Calculated properties

* O vacancy with 2 N in place of 2 O beside it near the interface of amorphous Al₂O₃ on amorphous InGaZnO₄, 1.2 Å from interface 1 on the amorphous Al₂O₃ side: HISS (remark: one site in one model; the defect moves or rebonds away from this site; includes a wider rearrangement of the stack; an unsure charge correction; the same calculation in HSE06 missed its lab check) thermodynamic transition level ε(+4/+3) relative to the valence band maximum of amorphous InGaZnO₄ 1.49 eV
* V_O–NH complex near the a-SiO₂/a-InGaZnO₄ interface (model 2), 0.5 Å from interface 1 on the amorphous InGaZnO₄ side: r²SCAN (remark: one site in one model; a metastable level in HSE06; the glass itself may hold the carrier; the passivant doesn't stay bonded at the defect; includes a wider rearrangement of the stack; the same calculation in HSE06 missed its lab check) thermodynamic transition level ε(+3/+2) relative to the valence band maximum of amorphous InGaZnO₄ 0.07 eV